Simulation summary

| Compound | Space group | Functional | Majority-minus-minority spin polarisation of the current [%] | Lowest plasma frequency ωp along any direction [eV] | Maximum directional plasma frequency ωp,max [eV] | Resistivity × mean free path (ρλ) [10⁻¹⁶ Ω m²] | ρλ figure of merit along the optimum axis [10⁻¹⁶ Ω m²] | ρ0λ along the worst transport axis [10⁻¹⁶ Ω m²] |
|---|---|---|---|---|---|---|---|---|
| ordered HfGa0.5Al0.5 | C2/m | r2SCAN meta-GGA | 0.00 | 2.19 | 3.86 | 21.3 | 13.7 | 42.8 |
| MnFe3Co4 | Im-3m | r2SCAN meta-GGA | 93 | 5.55 | 5.55 | 14.9 | 14.9 | 14.9 |